DFT results

crystal & symmetry & system & method & remark & result \\
\hline
monoclinic gallium oxide & - & N(O)-Ga(i) pair, O site (3 × Ga, 1.84–1.94 Å), q = 0 & r²SCAN & such values missed their lab check & initial-state O 1s binding-energy shift from the perfect crystal (one atom 4.7 Å from the defect's centre) 0.32 eV; initial-state O 1s binding-energy shift from the perfect crystal (one atom 5.9 Å from the defect's centre) 0.31 eV \\
tetragonal SrTiO3 & I4/mcm & vacancy of O next to a vacancy of Ti, charge -2, on the O site with 2 Ti at 1.96 Å and 4 Sr at 2.67 to 2.85 Å & r²SCAN & such values missed their lab check & initial-state O 1s binding-energy shift from the perfect crystal (one atom 2.2 Å from the defect's centre) -0.47 eV; initial-state O 1s binding-energy shift from the perfect crystal (mean over 3 atoms 2.3 Å from the defect's centre) -0.49 eV; initial-state O 1s binding-energy shift from the perfect crystal (one atom 3.1 Å from the defect's centre) -0.45 eV; initial-state O 1s binding-energy shift from the perfect crystal (one atom 3.2 Å from the defect's centre, the lower in value of 2 sorts there) 0.03 eV; initial-state O 1s binding-energy shift from the perfect crystal (one atom 3.2 Å from the defect's centre, the higher in value of 2 sorts there) 0.13 eV; initial-state O 1s binding-energy shift from the perfect crystal (one atom 3.3 Å from the defect's centre) 0.16 eV \\
HfSiO4 & I41/amd & N on O's site, charge -1 & r²SCAN & such values missed their lab check & initial-state O 1s binding-energy shift from the perfect crystal (one atom 4.2 Å from the defect's centre) -0.52 eV \\
monoclinic hafnium oxide & P21/c & F(O)-Si(Hf) pair, O site (3 × Hf, 2.04–2.14 Å), q = +1 & r²SCAN & such values missed their lab check & initial-state O 1s binding-energy shift from the perfect crystal (one atom 1.9 Å from the defect's centre) 0.55 eV; initial-state O 1s binding-energy shift from the perfect crystal (one atom 2.0 Å from the defect's centre) 0.44 eV; initial-state O 1s binding-energy shift from the perfect crystal (one atom 2.1 Å from the defect's centre) 0.26 eV; initial-state O 1s binding-energy shift from the perfect crystal (one atom 2.3 Å from the defect's centre) 0.23 eV; initial-state O 1s binding-energy shift from the perfect crystal (one atom 2.6 Å from the defect's centre) -0.53 eV; initial-state O 1s binding-energy shift from the perfect crystal (one atom 3.0 Å from the defect's centre) 0.72 eV \\